DFT results

Crystal; Space group; Case; Method; C-C bond distance at the defect site [angstrom]
w-aluminum nitride; -; C(N)–C(N) center, Cs geometry, charge q = +3; HSE06 at r2SCAN's lattice; 1.335
alpha-alumina; R-3c, #167; C(O)–C(O) center, q = +1, point group C1; PBEsol at r2SCAN's lattice; 1.334